| formula | case | method | remark | solution energy (rutile GeO2 consumed, monoclinic ZrO2 formed) [eV per Ge] | unsigned change in vacuum-level step relative to the undoped film [eV] |
|---|---|---|---|---|---|
| a free-standing (001) film of 6 cation layers cut from antipolar orthorhombic (Pbca) ZrO2 | indexed on a 10.1 × 5.3 × 5.1 Å cell, bare, doped with 1 Ge for Zr per 53 Å² cell, dopants in the middle layers | r2SCAN on r2SCAN+rVV10 geometries | not checked against measurements | 1.066 | 0.14 |